Simulation summary

formula	space group	functional	result
CsBaPaO$_4$	I4mm	r2SCAN + spin-orbit coupling	SO split-off energy 1.15 eV; spin splitting ΔE$_{VB}$ 83 meV; k-linear spin-splitting coefficient of the valence band 0.40 eV Å; conduction-band spin splitting Δ$_c$ 61 meV
AgCuHgI$_4$	P222	r2SCAN + spin-orbit coupling	SO split-off energy 0.42 eV; spin splitting ΔE$_{VB}$ 0.00 meV; k-linear spin-splitting coefficient of the valence band 0.12 eV Å; conduction-band spin splitting Δ$_c$ 0.00 meV; conduction-band spin-splitting coefficient α 0.22 eV Å
ZrRhAs	F-43m	r2SCAN + spin-orbit coupling	SO split-off energy 0.16 eV; spin splitting ΔE$_{VB}$ 0.00 meV; conduction-band spin splitting Δ$_c$ 0.00 meV
CdAlAsSe	R3m	r2SCAN + spin-orbit coupling	SO split-off energy 0.32 eV; spin splitting ΔE$_{VB}$ 0.00 meV; conduction-band spin splitting Δ$_c$ 0.00 meV; conduction-band spin-splitting coefficient α 0.06 eV Å